Pb2CdSnTe4 (R3m) was studied in SCAN (remark: doubtful: it includes the strain energy of another functional's geometry), where its E_form equals -0.33 eV/atom.
Within MS0, zinc-blende HgSe (F-43m, no. 216) is found to have an E_form of -0.23 eV/atom. In experiments on it, the formation enthalpy is -10.4 kcal/mol, or -0.225 eV/atom (298 K).
Co2Pt4AuCu (P4mm) was studied in MS1 (remark: doubtful: it includes the strain energy of another functional's geometry), where its E_form equals -0.16 eV/atom.
trigonal W4S2Se5Te (P3m1, no. 156) was studied in rev-vdW-DF2, where its E_form equals -0.56 eV/atom.
monoclinic Mg2Cd3ZnSe6 (P2/m, no. 10) was studied in SevenNet-0 (machine-learned potential), where its E_form equals -0.69 eV/atom.
Within PBEsol, monoclinic CrPb (P2_1, no. 4) is found to have an E_form of 0.67 eV/atom.
orthorhombic ordered MgP0.5As1.5 (Cmc2_1, no. 36) was studied in PBEsol, where its E_form equals -0.19 eV/atom.
PdAgSn6 (R-3) was studied in LDA (remark: doubtful: it includes the strain energy of another functional's geometry), where its E_form equals -0.09 eV/atom.
orthorhombic HfTiW2Si2 (Amm2, no. 38) was studied in PBEsol, where its E_form equals -0.22 eV/atom.
trigonal TaMoSi3C5 (P3m1, no. 156) was studied in r²SCAN+rVV10 (remark: doubtful: it includes the strain energy of another functional's geometry), where its E_form equals -0.04 eV/atom.
hexagonal YBiIn2O6 (P-6m2, no. 187) was studied in HSE06, where its E_form equals -2.02 eV/atom.
Within LDA, orthorhombic Hf2PdP (Cmcm, no. 63) (remark: doubtful: it includes the strain energy of another functional's geometry) is found to have an E_form of -0.89 eV/atom.